Calculated properties

formula; system; method; remark; ΔG⦵ at 25 °C [kJ/mol]
the aqueous conversion of [Ru(C2O4)(OH)(H2O)3]⁻ (octahedral, singlet, ligand bound by 2 carboxyl O) to [Ru(C2O4)(OH)(H2O)4]⁻ (octahedral, singlet, ligand bound by 1 carboxyl O); "balanced by liquid water; ligand, in any protonation state: oxalate"; ωB97M-V/SMD//B3LYP-D4 with no outer waters; not checked against measurements; 28.8
aqueous conversion of [MoO(C3H2O4)(OH)(H2O)2] (distorted octahedral, doublet, ligand bound by 2 carboxyl O) to [MoO(C3H3O4)(OH)2(H2O)2] (octahedral, doublet, ligand bound by 1 carboxyl O, protonated at carboxyl O); "balanced by liquid water; ligand, in any protonation state: malonate"; r2SCAN-D4/SMD//B3LYP-D4 with no outer waters; not checked against measurements; 4.4
aqueous conversion of [Pb(C6H5O2)(H2O)2]⁺ (seesaw, singlet, ligand bound by 1 phenolic O and 1 phenolic OH, protonated at coordinated phenolic O) to [Pb(C6H5O2)(H2O)4]⁺ (square pyramidal, singlet, ligand bound by 1 phenolic O, protonated at phenolic O); "balanced by liquid water; ligand, in any protonation state: catecholate"; ωB97M-V/SMD//B3LYP-D4 with 12 explicit outer waters and a learned potential's vibrations; "not checked against measurements; unsure by about 10 kJ/mol"; 14.0
aqueous conversion of [Ce(C2O4)2(OH)(H2O)4]²⁻ (capped square antiprismatic, doublet, ligand bound by 4 carboxyl O) to [Ce(C2O4)2(OH)(H2O)]²⁻ (trigonal prismatic, doublet, ligand bound by 4 carboxyl O); "balanced by liquid water; ligand, in any protonation state: oxalate"; ωB97M-V/SMD//B3LYP-D4 with 12 explicit outer waters and a learned potential's vibrations; "not checked against measurements; unsure by about 10 kJ/mol"; 45.0
aqueous conversion of [Ce(C2H3O3)(H2O)7]²⁺ (dodecahedral, doublet, ligand bound by 1 carboxyl O, protonated at alcohol O) to [Ce(C2H3O3)(H2O)6]²⁺ (dodecahedral, doublet, ligand bound by 1 alcohol OH and 1 carboxyl O, protonated at coordinated alcohol O); "balanced by liquid water; ligand, in any protonation state: glycolate"; r2SCAN-D4/SMD//B3LYP-D4 with no outer waters; "not checked against measurements; Ce's f orbital was held fixed, which can move it by several kJ/mol"; -0.9
aqueous conversion of [Y(HSO4)(H2O)8]²⁺ (tricapped trigonal prismatic, singlet, ligand bound by 1 sulfuryl O, protonated at sulfuryl O) to [Y(HSO4)(H2O)7]²⁺ (dodecahedral, singlet, ligand bound by 1 sulfuryl O, protonated at sulfuryl O); "balanced by liquid water; ligand, in any protonation state: sulfate"; LC-ωPBE-D3(BJ)/SMD//B3LYP-D4 with no outer waters; not checked against measurements; -21.2
aqueous conversion of [Co(H3SiO4)2(H2O)4]⁺ (octahedral, singlet, ligand bound by 2 O, protonated at O ×6) to [Co(H3SiO4)2(H2O)4]⁺ (octahedral, quintet, ligand bound by 2 O, protonated at O ×6); ligand, in any protonation state: silicate; LC-ωPBE-D3(BJ)/SMD//B3LYP-D4 with no outer waters; not checked against measurements; 7.1
aqueous conversion of [Bi(C2H5O7P2)(H2O)4] (roughly pentagonal bipyramidal, singlet, ligand bound by 1 alcohol O and 2 phosphoryl O, protonated at phosphoryl O ×2) to [Bi(C2H5O7P2)(H2O)5] (dodecahedral, singlet, ligand bound by 3 phosphoryl O, protonated at alcohol O and phosphoryl O); "balanced by liquid water; ligand, in any protonation state: 1-hydroxyethane-1,1-diphosphonate"; ωB97M-V/SMD//B3LYP-D4 with no outer waters; not checked against measurements; 7.8
aqueous conversion of [V(C3H2O4)(H2O)4]⁺ (octahedral, triplet, ligand bound by 2 carboxyl O) to [V(C3H3O4)(OH)(H2O)4]⁺ (octahedral, triplet, ligand bound by 1 carboxyl O, protonated at carboxyl O); "balanced by liquid water; ligand, in any protonation state: malonate"; LC-ωPBE-D3(BJ)/SMD//B3LYP-D4 with no outer waters; not checked against measurements; 19.9
aqueous conversion of [Zr(C7H3NO4)(OH)2(H2O)2] (pentagonal bipyramidal, singlet, ligand bound by 2 carboxyl O and 1 ring N) to [Zr(C7H3NO4)(OH)2(H2O)3] (dodecahedral, singlet, ligand bound by 2 carboxyl O and 1 ring N); "balanced by liquid water; ligand, in any protonation state: dipicolinate"; r2SCAN-D4/SMD//B3LYP-D4 with no outer waters; not checked against measurements; 18.7
aqueous conversion of [WCl(OH)4(H2O)]⁻ (octahedral, triplet) to [WCl(OH)4]⁻ (trigonal bipyramidal, triplet); balanced by liquid water; LC-ωPBE-D3(BJ)/SMD//B3LYP-D4 with no outer waters; not checked against measurements; -1.2
aqueous conversion of [Cr(C6H6O7)(H2O)4]⁺ (octahedral, quartet, ligand bound by 1 alcohol O and 1 carboxyl O, protonated at carboxyl O ×2) to [Cr(C6H6O7)(H2O)3]⁺ (octahedral, quartet, ligand bound by 1 alcohol OH and 2 carboxyl O, protonated at carboxyl O and coordinated alcohol O); "balanced by liquid water; ligand, in any protonation state: citrate"; LC-ωPBE-D3(BJ)/SMD//B3LYP-D4 with no outer waters; not checked against measurements; -17.5
aqueous conversion of [Zr(C4H2O4)(OH)2(H2O)2] (distorted octahedral, singlet, ligand bound by 2 carboxyl O) to [Zr(C4H2O4)(OH)2(H2O)3] (capped trigonal prismatic, singlet, ligand bound by 2 carboxyl O); "balanced by liquid water; ligand, in any protonation state: maleate"; ωB97M-V/SMD//B3LYP-D4 with no outer waters; not checked against measurements; 19.7
aqueous conversion of [Ge(H3SiO4)2(OH)3]⁻ (trigonal bipyramidal, singlet, ligand bound by 2 O, protonated at O ×6) to [GeO(H3SiO4)2(OH)]⁻ (tetrahedral, singlet, ligand bound by 2 O, protonated at O ×6); "balanced by liquid water; ligand, in any protonation state: silicate"; ωB97M-V/SMD//B3LYP-D4 with no outer waters; not checked against measurements; 11.9
aqueous conversion of [Co(C2H4NO2)3]⁻ (octahedral, quartet, ligand bound by 3 amine N and 3 carboxyl O) to [Co(C2H4NO2)3(H2O)]⁻ (octahedral, quartet, ligand bound by 3 amine N and 2 carboxyl O); "balanced by liquid water; ligand, in any protonation state: glycinate"; LC-ωPBE-D3(BJ)/SMD//B3LYP-D4 with no outer waters; not checked against measurements; 29.9
aqueous conversion of [Zr(C9H6NO)(OH)3(H2O)] (distorted octahedral, singlet, ligand bound by 1 phenolic O and 1 ring N) to [Zr(C9H6NO)(OH)3(H2O)2] (octahedral, singlet, ligand bound by 1 phenolic O); "balanced by liquid water; ligand, in any protonation state: 8-hydroxyquinolinate"; LC-ωPBE-D3(BJ)/SMD//B3LYP-D4 with no outer waters; not checked against measurements; 36.5
aqueous conversion of [Sn(HPO4)(OH)3(H2O)2]⁻ (octahedral, singlet, ligand bound by 1 phosphoryl O, protonated at phosphoryl O) to [Sn(H2PO4)(OH)4(H2O)]⁻ (octahedral, singlet, ligand bound by 1 phosphoryl O, protonated at phosphoryl O ×2); "balanced by liquid water; ligand, in any protonation state: phosphate"; ωB97M-V/SMD//B3LYP-D4 with no outer waters; not checked against measurements; -1.2
the aqueous conversion of [MoO2(C7H4O3)(OH)(H2O)]⁻ (distorted octahedral, singlet, ligand bound by 1 carboxyl O and 1 phenolic O) to [MoO3(C7H5O3)]⁻ (tetrahedral, singlet, ligand bound by 1 carboxyl O, protonated at phenolic O); "balanced by liquid water; ligand, in any protonation state: salicylate"; LC-ωPBE-D3(BJ)/SMD//B3LYP-D4 with no outer waters; not checked against measurements; -6.6
aqueous conversion of [Ru(NO3)(OH)3(H2O)2] (octahedral, triplet, ligand bound by 1 O) to [Ru(NO3)(OH)3(H2O)] (trigonal bipyramidal, singlet, ligand bound by 1 O); "balanced by liquid water; ligand, in any protonation state: nitrate"; ωB97M-V/SMD//B3LYP-D4 with no outer waters; not checked against measurements; -8.2
the aqueous conversion of [Pb(C3H4N2)2(H2O)2]²⁺ (distorted seesaw, singlet, ligand bound by 2 ring N, protonated at ring N ×2) to [Pb(C3H4N2)2(H2O)3]²⁺ (square pyramidal, singlet, ligand bound by 2 ring N, protonated at ring N ×2); "balanced by liquid water; ligand, in any protonation state: imidazole"; r2SCAN-D4/SMD//B3LYP-D4 with no outer waters; not checked against measurements; 3.3
the aqueous conversion of [Cu(C8H4O4)(H2O)2]⁻ (T-shaped, singlet, ligand bound by 1 carboxyl O) to [Cu(C8H4O4)(H2O)3]⁻ (tetrahedral, singlet, ligand bound by 1 carboxyl O); "balanced by liquid water; ligand, in any protonation state: phthalate"; ωB97M-V/SMD//B3LYP-D4 with no outer waters; not checked against measurements; 4.9
aqueous conversion of [Zr(C3H4O3)(H2O)6]²⁺ (square antiprismatic, singlet, ligand bound by 1 alcohol O and 1 carboxyl O) to [Zr(C3H5O3)(OH)(H2O)5]²⁺ (dodecahedral, singlet, ligand bound by 1 alcohol OH and 1 carboxyl O, protonated at coordinated alcohol O); "balanced by liquid water; ligand, in any protonation state: L-lactate"; PBE0-D3(BJ)/SMD//B3LYP-D4 with no outer waters; not checked against measurements; 9.6
aqueous conversion of [As(C2H4NO2)2(OH)] (seesaw, singlet, ligand bound by 2 amine N and 1 carboxyl O) to [AsO(C2H4NO2)(C2H5NO2)] (seesaw, singlet, ligand bound by 1 amine N and 2 carboxyl O, protonated at amine N); "balanced by liquid water; ligand, in any protonation state: glycinate"; r2SCAN-D4/SMD//B3LYP-D4 with no outer waters; not checked against measurements; -5.8
aqueous conversion of [Co(C5H7NO4)(H2O)3] (octahedral, quartet, ligand bound by 1 amine N and 2 carboxyl O) to [Co(C5H7NO4)(H2O)5] (octahedral, quartet, ligand bound by 1 carboxyl O); "balanced by liquid water; ligand, in any protonation state: L-glutamate"; ωB97M-V/SMD//B3LYP-D4 with 12 explicit outer waters and a learned potential's vibrations; "not checked against measurements; unsure by about 10 kJ/mol"; 16.0
aqueous conversion of [Sr(NO3)(OH)(H2O)6] (distorted dodecahedral, singlet, ligand bound by 1 O) to [Sr(NO3)(OH)(H2O)4] (capped octahedral, singlet, ligand bound by 2 O); "balanced by liquid water; ligand, in any protonation state: nitrate"; PBE0-D3(BJ)/SMD//B3LYP-D4 with no outer waters; not checked against measurements; -11.3
aqueous conversion of [RuO2(C3H3O4)(OH)(H2O)] (trigonal bipyramidal, triplet, ligand bound by 1 carboxyl O, protonated at carboxyl O) to [RuO2(C3H4O4)(OH)2] (trigonal bipyramidal, singlet, ligand bound by 1 carboxyl O, protonated at carboxyl O ×2); "balanced by liquid water; ligand, in any protonation state: malonate"; PBE0-D3(BJ)/SMD//B3LYP-D4 with no outer waters; not checked against measurements; 25.3
aqueous conversion of [Sc(C2O4)(OH)(H2O)4] (pentagonal bipyramidal, singlet, ligand bound by 2 carboxyl O) to [Sc(C2O4)(OH)(H2O)3] (octahedral, singlet, ligand bound by 2 carboxyl O); "balanced by liquid water; ligand, in any protonation state: oxalate"; ωB97M-V/SMD//B3LYP-D4 with no outer waters; not checked against measurements; -4.7
aqueous conversion of [Fe(C3H2O4)2(H2O)2]²⁻ (octahedral, quintet, ligand bound by 4 carboxyl O) to [Fe(C3H2O4)2(H2O)]²⁻ (square pyramidal, quintet, ligand bound by 4 carboxyl O); "balanced by liquid water; ligand, in any protonation state: malonate"; r2SCAN-D4/SMD//B3LYP-D4 with no outer waters; not checked against measurements; 6.5
aqueous conversion of [La(C6H5O7)(OH)(H2O)5]⁻ (square antiprismatic, singlet, ligand bound by 2 carboxyl O, protonated at alcohol O) to [La(C6H5O7)(OH)(H2O)3]⁻ (pentagonal bipyramidal, singlet, ligand bound by 1 alcohol OH and 2 carboxyl O, protonated at coordinated alcohol O); "balanced by liquid water; ligand, in any protonation state: citrate"; PBE0-D3(BJ)/SMD//B3LYP-D4 with no outer waters; not checked against measurements; -23.6